OH⁺ + GeH(OH)$_{2}$ + 2e⁻ fragmentation channel of gas-phase GeH(OH)$_{3}$ under electron impact by CCSD(T)//ωB97X-D3(BJ) (remark: not checked against measurements) → thermochemical threshold energy at 0 K 17.54 eV
C$_{2}$H$_{4}$⁺ + AgCl + 2e⁻ fragmentation channel of gas-phase AgCl(C$_{2}$H$_{4}$) under electron impact by r2SCAN-D4//ωB97X-D3(BJ) (remark: not checked against measurements) → thermochemical threshold energy at 0 K 11.51 eV
otherwise hydrogen-covered Al$_{0.25}$Ga$_{0.75}$N(0001) surface, reaction NH3(g) + CH3* → NH2* + CH4(g) (exchange with a surface group; the molecule's H atom bonds to the surface group's C atom, and the rest of the molecule stays on the surface) at a surface Ga atom, θ_H = 0.75 ML, neighbouring Ga site occupied by H, cell area 1.04 nm² by ωB97M-V//r2SCAN+rVV10 (remark: not checked against measurements; one random arrangement of the alloy) → adsorption energy before reaction (negative if bound) -2.09 eV, reaction energy (from the separated reactants to the separated products) -0.73 eV, reaction energy (from the separated reactants to the adsorbed products, before desorption) -0.68 eV
reaction Ni(dmap)2(g) + 2 SiH2I2(g) → NiSi2(s) + 2 CH3N(CH3)CH2C(CH3)O(g) + H2(g) + 4 HI(g), dmap: 1-dimethylamino-2-propoxide by CCSD(T) with measured sublimation enthalpies and rev-vdW-DF2's formation energy of the solid → reaction enthalpy at 298 K 2.41 eV
cubic diamond (carbon), substitutional mercury atom, total magnetic moment 1 μB for q = -1 and 0 μB for q = -2 by DD-r2SCAN (remark: such values missed their lab check) → vertical emission energy if radiative (electron capture at charge -1) 1.52 eV, vertical photoionization energy (electron release from charge -2) 1.76 eV, vertical emission energy if radiative (hole capture at charge -2) 3.82 eV, vertical photoionization energy (hole release from charge -1) 4.07 eV
Si (elemental silicon) in Fd$\bar{3}$m, substitutional C on the Si site at the interstitial-type Frank partial dislocation, Burgers vector 1/3⟨111⟩, line along ⟨110⟩, fault plane (111), core structure: 5/7 ring, with every atom fourfold, one defect per 15.4 Å of line by r2SCAN meta-GGA (remark: this method missed its lab check) → binding energy to the dislocation (positive if they attract, charge 0) 1.65 eV
rutile TiO2 with 1 Al for Ti and 1 Ta for Ti in 8 formula units, lowest arrangement found, (101) film clamped to the lattice of IrO2, space group P1, the ideal rutile cell's axes, single domain at 0 K and fixed strain by DFT (PBEsol) (remark: the same calculation in r2SCAN+rVV10 missed its lab check; for one orientation of the dopants; undoped rutile TiO2 comes out much too soft) → mean static permittivity 115, static permittivity normal to the film 128, static permittivity along a 140, static permittivity along b 104, static permittivity along c 102
removal of a neutral OH fragment from WCl$_{3}$(OH)⁺ in vacuum to leave WCl$_{3}$⁺ by ωB97M-V//ωB97X-D3(BJ) (remark: not checked against measurements; a ground state's spin is unsure) → dissociation energy at 0 K 4.69 eV
gaseous TiF(NH2), name: amidofluorotitanium by ωB97M-V//ωB97X-D3(BJ) (remark: the singlet is spin-contaminated, so the true gap is probably about twice this) → electronic energy of the singlet relative to the triplet 0.32 eV
adsorbed HCOOH on the hydroxylated ($\bar{1}$11) surface of monoclinic ZrO$_{2}$, with 4.5 bridging OH groups per nm², coverage 0.75 per nm², reacted: split into CHO2 (on Zr) and H (on O), 1 O-H bond opened by rev-vdW-DF2//r2SCAN+rVV10 (remark: not checked against measurements; other products may be lower) → reactive adsorption energy from the gas (negative if exothermic) -2.08 eV
Zn substitutional at the Mo site of freestanding single-layer 2H-MoTe$_{2}$ by rev-vdW-DF2 (remark: not checked against measurements) → formation energy when neutral (from hcp Zn and bcc Mo) 3.28 eV
InGaZnO$_{4}$ (amorphous), In atom (neighbours O at 2.00, 2.11, 2.17, 2.24 and 2.25 Å; nearest metal Ga at 3.09 Å; 2.81 Å from the defect) at interstitial H (charge +1; as a hydroxyl; nearest metals Zn at 2.4 Å, Ga at 2.5 Å, In at 2.8 Å, In at 2.9 Å and Zn at 2.9 Å) by HSE06 on r2SCAN geometries (remark: such values missed their lab check, which had only other elements; a learned potential made the glass; includes a lasting rearrangement of the glass) → quadrupole coupling C_Q of ¹¹⁵In -284 MHz, field-gradient asymmetry η 0.72
amorphous In-Ga-O with In:Ga = 1:2, O atom (neighbours Ga at 1.89 Å (which has 5 O), Ga at 1.93 Å (5 O), In at 2.05 Å (4 O); 3.0 Å from the defect) at an O vacancy holding two H (charge 0; as two H on metals; the missing O was bonded to 1 In and 2 Ga; nearest metals Ga at 1.9 Å, In at 2.4 Å, In at 3.1 Å, Ga at 3.3 Å and Ga at 3.4 Å) by r2SCAN meta-GGA (remark: such values missed their lab check; a learned potential made the glass; includes a lasting rearrangement of the glass) → quadrupole coupling C_Q of ¹⁷O 3.17 MHz, field-gradient asymmetry η 0.42
4H-carborundum, silver in an interstitial position, total spin moment of 1 μB in the +2 charge state and 0 μB in the +1 charge state, with a metastable structure in the +1 charge state by HISS (remark: from an extrapolated curve; such barriers missed their lab check, and real ones can be far lower) → classical capture barrier from the configuration-coordinate curves (hole capture at charge +1) 0.19 eV
Mo (molybdenum) in Im$\bar{3}$m, suspended (100)-oriented film, 3 nm in thickness,, 19 atomic layers thick, [011] transport direction, T = 300 K by PBEsol on rescaled r2SCAN geometries (remark: not checked against measurements) → ballistic conductance per width (Fermi level shifted by -0.2 eV) 34.7 G₀/nm, ballistic conductance per width (Fermi level shifted by -0.1 eV) 32.1 G₀/nm, ballistic conductance per width (Fermi level shifted by +0.1 eV) 32.6 G₀/nm, ballistic conductance per width (Fermi level shifted by +0.2 eV) 36.6 G₀/nm
wurtzite Al0.75Sc0.25N with Zr on 6.25% of the cation sites and compensating vacancies on 2.08% of the cation sites, stress-free, one quasi-random Al32Sc12Zr3N48 cell, single domain by r2SCAN+rVV10 (remark: this method missed its lab check) → piezoelectric constant d33 20.5 pm/V, piezoelectric constant d31 -7.1 pm/V, piezoelectric constant d15 -2.1 pm/V, piezoelectric constant d33,f of a clamped film (along c) 12.25 pm/V